formula & symmetry & system & theory & remark & result \\
\hline
Si(100)-(2×1), with one OH and one H on each dimer, and every OH on the same side of the row & - & band of the Hf-Cl stretch of Cl bonded to Hf (2 modes per cell) at the reacting site after the step O-H* + HfCl4 → O-HfCl3* + HCl, 1.2 nm² cell & r2SCAN+rVV10 & the product may have lower forms & harmonic freq. (intensity-weighted avg.) 364 cm⁻¹; harmonic frequency with H replaced by D 362 cm⁻¹ \\
quartz (SiO2) & No. 154 & Ge_{Si}–H_{i}, charge -1, C1 symmetry, local vibrational mode: the highest of 2, mainly a stretch of O-H & RPBE at r2SCAN's lattice & the structure may be metastable in r2SCAN; rough, as the stretch pulls hard on its neighbours & harmonic frequency 3216 cm⁻¹ \\